Computed values

compound; symmetry; case; theory; formation energy per atom [eV per atom]; expt.
HgCo₂O₄; Fd3̄m, No. 227; NM calculation; r2SCAN; -1.0; -
MnCoPtAl; P4/nmm; -; r2SCAN; -0.7; -
MgNi₂Be; P4/mmm, No. 123; -; r2SCAN; -0.2; -
Ni₅ZnGe₂; Pmm2, No. 25; -; r2SCAN; -0.2; -
CaPd2AuSb; P4/nmm; -; r2SCAN; -0.6; -
CePd₆Bi; Fm3̄m, No. 225; -; PBE; -0.5; -
RhAgCd₂H₂; P4/mmm, No. 123; -; r2SCAN; -0.1; -
CsFe₂O₃Cl; R3m, No. 160; -; PBE; -1.4; -
Na₃Sr(SO₄)₂F; Fmm2, No. 42; -; PBEsol; -2.1; -
KAgTe; P6̄m2, No. 187; -; HSEsol; -0.7; -
ScTi₄PdBi₂; I4/mcm, No. 140; -; PBE; -0.2; -
NbCrSi; P-62m; no spin; r2SCAN; -0.4; -
Sr₂MgMn₂As₂O₂; I4/mmm, No. 139; -; r2SCAN; -1.8; -
Li₈Cu₃Sb₄; P4̄3m, No. 215; -; PBE; -0.4; -
Ti₄Ta₅C₈F₂; P3m1, No. 156; -; r²SCAN+rVV10; -1.3; -
NiAs-type titanium arsenide; -; -; r²SCAN+rVV10; -1.1; -
Li₃Mn₂P₂F; I4mm, No. 107; -; r2SCAN; -1.3; -
Ac2NiPdO6; C2/m; -; r²SCAN+U; -2.4; -
CsYCuSe₃; Cmcm, No. 63; -; r²SCAN+rVV10; -1.4; -
Sb₂O₃ (antimony(III) oxide); Iba2, No. 45; -; r2SCAN; -1.4; Sb2O3 (phase not stated): formation enthalpy -168.4 kcal/mol, or -1.461 eV/atom (298 K)
LuGaWO₆; P312, No. 149; -; r²SCAN+rVV10; -2.7; -
SmAu₄Cd₃; Im3̄m, No. 229; -; r2SCAN; -0.3; -
Mg(ClO₄)₂ (magnesium perchlorate); R3̄, No. 148; -; r²SCAN+rVV10; -0.6; Mg(ClO4)2 (P21/c): formation enthalpy -588.3 kJ/mol (298 K)
NaCrTc₂O₆; R3, No. 146; -; r²SCAN+U; -1.9; -
rhombohedral BTO; -; -; r²SCAN+U; -3.4; BaTiO3 (P4mm): formation enthalpy -1659.8 kJ/mol (298 K)
Ba₂ScO₃F; P4/nmm, No. 129; -; PBE; -3.3; -
Ag₂B₄O₇; C2, No. 5; -; r²SCAN+rVV10; -2.0; -
SrTiF₆ (strontium hexafluorotitanate); Fm3̄m, No. 225; -; r2SCAN; -3.9; -
Mn₃GeN; Cmcm, No. 63; -; PBE; -0.2; -
SrAlF5; P21/m; -; r2SCAN; -4.0; -
MnSbS₂Cl; Pnma, No. 62; -; PBE; -0.6; -
LuAgSe₂; R3̄m, No. 166; -; r2SCAN; -1.3; -